Simulation summary

When Si-site Al at an a-type TED in hexagonal C1 Si1 (P6$_{3}$mc) (4H crystal, dislocation running along [0001], b = 1/3⟨11-20⟩, plane of glide (1-100), energetically preferred core of those found, line coverage of one defect per 10.1 Å) is calculated with HSE06 on r²SCAN geometries (remark: not checked against measurements), the thermodynamically stable defect charge state at the core, midgap Fermi level is -1 e, the thermodynamically stable defect charge state in bulk, midgap Fermi level is -1 e, the core-site defect level (0/-1) above bulk E$_{v}$ is 1.34 eV and the charge transition level ε(0/-1) in the bulk, relative to the VBM is 0.11 eV.